When Ni on Si's site near the interface of pseudomorphic Si0.75Ge0.25 on Si(001) (1.9 Å into the Si from interface 1, Si coordination 4) is calculated with HSE06 (remark: one site in one model; shallow levels aren't counted), the energetically favoured charge state with EF at the top of the Si0.75Ge0.25 valence band is 0.00 e and the stable charge state at the CBM of Si0.75Ge0.25 is -2 e.